With rev-vdW-DF2//r2SCAN+rVV10, we obtain for the reaction [C4H7O2]* + MoO2Cl2 → Cl* + [C4H7O2]MoO2Cl* at a full inhibitor layer of butanoic acid (bound by nPrCOOH → C4H7O2* + ½ H2; 5.6 per nm²) on clean TiN (100) facet (1.78 nm² supercell) (remark: not checked against measurements; from a constrained structure, not a true saddle; the adsorbed precursor is ionized, so this holds only at about one per cell; the constraint may raise the top) a reaction barrier from the adsorbed state of 2.00 eV.
Calculations on HfCl4 adsorbed on a full inhibitor layer of benzenethiol (bound by PhSH → C6H5S* + ½ H2; 2.0 per nm²), less one molecule per cell, on clean W(110) (1.48 nm² supercell) with transition-state theory on optB88-vdW//r2SCAN+rVV10 (remark: not checked against measurements; with estimated vibrations) yield an Arrhenius activation energy E<sub>a</sub>,des for desorption of the intact molecule, T = 250 °C of 2.78 eV, a decadic logarithm of the molecular desorption rate constant in s⁻¹ at 150 °C of -14.8, a decadic logarithm of the molecular desorption rate constant in s⁻¹ at 250 °C of -8.4 and a decadic logarithm of the molecular desorption rate constant in s⁻¹ at 350 °C of -4.1.
With transition-state theory on optB88-vdW//r2SCAN+rVV10, we obtain for the reaction O-H* + HfCp2Me2 → O-Hf(C5H5)Me2* + CpH (HfCp2Me2 = bis(cyclopentadienyl)dimethylhafnium) on wurtzite CoO(0001) with 5.7 bridging OH per nm² (a model of native cobalt oxide) (10 Pa gas pressure, 1.40 nm² cell) (remark: r2SCAN+rVV10 missed its lab check on sticking probabilities; a lower path may exist; this method nearly closes the oxide's gap; with estimated vibrations) a log10(net TOF / s⁻¹) at 150 °C, without competing reactions of -2.4, a log10(net TOF / s⁻¹) at 250 °C, without competing reactions of -2.2, a log10(net TOF / s⁻¹) at 350 °C, without competing reactions of -2.0 and a log10(net TOF / s⁻¹) at 450 °C, without competing reactions of -1.9.
Calculations on the reaction Ru(PhEt)(Et-chd·H)* + H2 → Ru(Et-chd·H)(H2)* + PhEt (with further changes of bonds, with the co-reactant's H-H bond parted) on hydroxylated monoclinic ZrO2(-111), with 4.5 bridging OH per nm², carrying the product of O-H* + Ru(PhEt)(Et-chd) → O-Ru(PhEt)(Et-chd·H)* (1.33 nm² supercell) with r2SCAN+rVV10 (remark: not checked against measurements; a lower path may exist; an unconfirmed saddle; other bonds change too; the saddle may be that of another motion) yield a reaction barrier from the adsorbed state of 1.32 eV and an energy of the transition state with respect to the separated reactants of 1.06 eV.
With r2SCAN+rVV10, we obtain for the reaction O-H* + Mo(NMe2)4 → O-Mo(NMe2)3* + HNMe2 (Mo(NMe2)4 = tetrakis(dimethylamido)molybdenum) on amorphous HfO<sub>2</sub> with 6.7 OH/nm² (1.19 nm² supercell) (remark: its electronic state is in doubt; one patch of a glass that a learned potential made) a H–N separation at the saddle point for the bond that forms of 1.32 angstrom, a Mo–O separation at the saddle point for the bond that forms of 2.28 angstrom, a d<sub>TS</sub>(O–H) of the bond cleaved in the reaction of 1.18 angstrom, a d<sub>TS</sub>(Mo–N) of the bond cleaved in the reaction of 2.20 angstrom, a lower bound for the imaginary normal-mode frequency of the first-order saddle point of 834 1/cm and a zero-point energy of the transition state less that of the separated reactants of 0.09 eV.
Calculations on H2O adsorbed on a full inhibitor layer of ethanol (bound by EtOH + OH* → C2H5O* + H2O; 5.6 per nm²) on native copper oxide modeled as Cu<sub>2</sub>O(100) with 5.6 bridging OH nm⁻² (1.43 nm² supercell) with r2SCAN+rVV10 yield a minimum H(molecule)–O(surface) distance of 1.86 angstrom and a Q<sub>Bader</sub>(adsorbate) of -0.02 e.
With transition-state theory on rev-vdW-DF2//r2SCAN+rVV10, we obtain for the reaction Hf(NMe2)4 → C8H23HfN4* + H* (by C-H scission; Hf(NMe2)4 = tetrakis(dimethylamido)hafnium) at a full inhibitor layer of pentanenitrile (bound by BuCN → C5H8N* + ½ H2; 2.5 per nm²), less one molecule per cell, on clean Ru(0001) (10 Pa gas pressure, 1.57 nm² cell) (remark: not checked against measurements; a higher saddle may lie on the way; an unconfirmed saddle; with estimated vibrations) an Arrhenius activation energy of the surface reaction starting from the adsorbed state at 250 °C of 0.25 eV, a base-10 logarithm of the unimolecular rate constant from the adsorbed state in s⁻¹ at 250 °C of 10.7 and a lg of the reactive collision probability at the surface at 250 °C of 0.0.
With transition-state theory on rev-vdW-DF2//r2SCAN+rVV10, we obtain for the reaction O-[C3H9Si]* + MoCl5 → O-MoCl4* + [C3H9Si]Cl at a full inhibitor layer of (dimethylamino)trimethylsilane (bound by SiMe3(NMe2) + H* → SiC3H9* + C2H7N; 2.5 per nm²), less one molecule per cell, on α-cristobalite SiO<sub>2</sub>(101) surface with a single-silanol density of 4.9 nm⁻² (10 Pa gas pressure, 1.63 nm² cell) (remark: not checked against measurements; an unconfirmed saddle; with estimated vibrations) a log10(net TOF / s⁻¹) at 250 °C, without competing reactions of -21.5, a log10(net TOF / s⁻¹) at 400 °C, without competing reactions of -17.2 and a log10(net TOF / s⁻¹) at 550 °C, without competing reactions of -14.4.
Calculations on the reaction CoCp2 → C10H9Co* + H* (by C-H scission; CoCp2 = bis(cyclopentadienyl)cobalt) on clean Mo(110) (10 Pa gas pressure, 1.12 nm² cell) with transition-state theory on optB88-vdW//r2SCAN+rVV10 (remark: r2SCAN+rVV10 missed its lab check on sticking probabilities; crowded by its periodic images; the adsorbed molecule has a nearly broken bond) yield an Arrhenius activation energy of the surface reaction starting from the adsorbed state at 250 °C of 0.46 eV and a base-10 logarithm of the unimolecular rate constant from the adsorbed state in s⁻¹ at 250 °C of 8.8.
With transition-state theory on optB88-vdW//r2SCAN+rVV10, we obtain for the reaction AlMe2(OiPr) → AlMe(OiPr)* + Me* (AlMe2(OiPr) = isopropoxodimethylaluminium) on disordered RuO2 layer on Ru(0001), with 3.8 OH per nm² (a model of ruthenium's native oxide) (1.57 nm² cell, gas at 10 Pa) (remark: r2SCAN+rVV10 missed its lab check on sticking probabilities; a higher saddle may lie on the way; a lower, reacted state exists; a structure isn't fully relaxed; its electronic state is in doubt; one patch of a glass that a learned potential made; the adsorbed molecule has a nearly broken bond; the product can fall back, so it assumes a further step that takes 1 s; the reference surface relaxed to a lower form) a log10(net TOF / s⁻¹) at 150 °C, without competing reactions of 4.3, a log10(net TOF / s⁻¹) at 250 °C, without competing reactions of 4.0, a log10(net TOF / s⁻¹) at 350 °C, without competing reactions of 3.6 and a log10(net TOF / s⁻¹) at 450 °C, without competing reactions of 3.1.
Calculations on the reaction MoCl5 → MoCl4* + Cl* at a full inhibitor layer of butylphosphonic acid (bound by BuPO3H2 → PC4H10O3* + ½ H2; 4.8 per nm²) on clean Pt(111) (1.67 nm² supercell) with optB88-vdW//r2SCAN+rVV10 (remark: not checked against measurements; the inhibitors move aside, over an unknown barrier; the top may be a constrained point on the way into the layer) yield an energy of the transition state with respect to the separated reactants of 1.56 eV and a transition-state destabilization by the inhibitor (positive if raised), inhibited minus uninhibited surface at their respective best sites of 3.90 eV.
Calculations on bis(ethylcyclopentadienyl)ruthenium adsorbed on a full inhibitor layer of butanethiol (bound by BuSH → C4H9S* + H*; 2.5 per nm²) on clean TiC (100) facet (1.21 nm² supercell) with r2SCAN+rVV10 (remark: not checked against measurements) yield an E<sub>ads</sub> of the molecule (negative = bound) of -1.03 eV.
With r2SCAN+rVV10, we obtain for the reaction O-H* + SiH2Cl2 → O-SiH2Cl* + HCl on amorphous Al<sub>2</sub>O<sub>3</sub> with 7.2 OH/nm² (1.11 nm² supercell) (remark: this method missed its lab check on barriers; a lower path may exist; an adduct forms first, over the path's highest saddle; one patch of a glass that a learned potential made; the saddle covers only part of the step; the slab has a lower form) a transition-state energy of an earlier step on adsorption (relative to the separated reactants) of -0.42 eV.
Calculations on bis(cyclopentadienyl)ruthenium adsorbed on β-Si<sub>3</sub>N<sub>4</sub>(0001) with Si-H and NH surface densities of 6.0 and 6.0 nm⁻² (1.50 nm² supercell) with transition-state theory on r2SCAN+rVV10 (remark: not checked against measurements) yield an Arrhenius activation energy E<sub>a</sub>,des for desorption of the intact molecule, T = 250 °C of 0.52 eV, a log10 of the attempt frequency for molecular desorption in s⁻¹ at 250 °C of 16.7, a decadic logarithm of the molecular desorption rate constant in s⁻¹ at 150 °C of 10.4, a decadic logarithm of the molecular desorption rate constant in s⁻¹ at 250 °C of 11.6, a decadic logarithm of the molecular desorption rate constant in s⁻¹ at 350 °C of 12.4 and a decadic logarithm of the molecular desorption rate constant in s⁻¹ at 450 °C of 13.0.
With rev-vdW-DF2//r2SCAN+rVV10, we obtain for the reaction O-H* + Hf(MeCp)2Me(OMe) → O-Hf(MeCp)2Me* + MeOH (Hf(MeCp)2Me(OMe) = methoxo(methyl)bis(methylcyclopentadienyl)hafnium) on 4H-SiC(0001), with one OH on each top Si atom (0.98 nm² cell) (remark: r2SCAN+rVV10 missed its lab check on barriers; on the hexagonally stacked one of this polytype's two terraces) a reaction barrier from the adsorbed state of 1.64 eV and an energy of the transition state with respect to the separated reactants of 0.95 eV.
Calculations on the reaction [C4H9S]* + Cu(hfac)2 → hfac* + [C4H9S]Cu(hfac) (Cu(hfac)2 = bis(hexafluoroacetylacetonato)copper) at a full inhibitor layer of butanethiol (bound by BuSH → C4H9S* + ½ H2; 6.1 per nm²), less one molecule per cell, on clean Cu(111) (10 Pa gas pressure, 1.48 nm² cell) with transition-state theory on optB88-vdW//r2SCAN+rVV10 (remark: not checked against measurements; a surface atom is drawn up, over an unknown barrier; from a constrained structure, not a true saddle; with estimated vibrations) yield a lg of the reactive collision probability at the surface at 250 °C of -10.0.
Calculations on the reaction MoO2Cl2 → MoO2Cl* + Cl* at a full inhibitor layer of (dimethylamino)trimethylsilane (bound by SiMe3(NMe2) → SiC5H14N* + H*; 2.7 per nm²), less one molecule per cell, on bare CoSi<sub>2</sub>(111) slab with a Si-Co-Si top trilayer (10 Pa gas pressure, 1.10 nm² cell) with transition-state theory on rev-vdW-DF2//r2SCAN+rVV10 (remark: not checked against measurements; from a constrained structure, not a true saddle; the product can fall back, so it assumes a further step that takes 1 s; with estimated vibrations) yield a log10(net TOF / s⁻¹) at 250 °C, without competing reactions of 3.8, a log10(net TOF / s⁻¹) at 400 °C, without competing reactions of 3.2 and a log10(net TOF / s⁻¹) at 550 °C, without competing reactions of 1.0.
Calculations on the reaction C5H4N* + H2O → pyridine + OH* at a full inhibitor layer of pyridine (bound by pyridine → C5H4N* + H*; 3.8 per nm²) on bare C54-TiSi<sub>2</sub>(001) slab (1.57 nm² supercell) with r2SCAN+rVV10 (remark: the slab has a lower form) yield a H–C separation at the saddle point for the bond that forms of 1.35 angstrom, a d<sub>TS</sub>(O–H) of the bond cleaved in the reaction of 1.22 angstrom, a d<sub>TS</sub>(C–Si) of the bond cleaved in the reaction of 2.15 angstrom, a d<sub>TS</sub>(N–Ti) of the bond cleaved in the reaction of 2.12 angstrom, a lower bound for the imaginary normal-mode frequency of the first-order saddle point of 1313 1/cm and a zero-point energy of the transition state less that of the separated reactants of -0.07 eV.
Calculations on the reaction O-H* + Hf(NMe2)4 → O-Hf(NMe2)3* + HNMe2 (Hf(NMe2)4 = tetrakis(dimethylamido)hafnium) on hydroxylated h-La<sub>2</sub>O<sub>3</sub>(0001) with 10.0 OH nm⁻² (1.20 nm² supercell) with ωB97M-V//r2SCAN+rVV10 (remark: r2SCAN+rVV10 missed its lab check on barriers; a lower path may exist; other bonds change too; the slab has a lower form; the surface has many forms, and lower ones may exist) yield an energy of the transition state with respect to the separated reactants of -1.65 eV.
Calculations on the reaction Ru(PhEt)* + H2 → Ru(H2)* + PhEt on amorphous WO3 with 4.1 OH per nm² (a model of tungsten's native oxide), carrying the product of Ru(PhEt)(Et-chd) → Ru(PhEt)* + Et-chd (1.46 nm² supercell) with r2SCAN+rVV10 (remark: one patch of a glass that a learned potential made; the precursor's own reaction is doubtful; the saddle covers only an earlier part of the step) yield a Bader charge of the reacting Ru atom at the transition state of 1.01 e.